Calculated properties

Formula & Space group & Case & Functional & Average displacement of first-nearest-neighbor atoms away from the defect site [Å] & Largest displacement magnitude among host-lattice atoms [Å] \\
\hline
AgIn3Sb2Te2 & P-4m2 & neutral Sb vacancy, 32-atom cell & r2SCAN & -0.504 & 0.690 \\
PScSeZr & R3m, no. 160 & neutral Se-site vacancy, periodic cell with 52 atoms & r2SCAN & 0.052 & 0.165 \\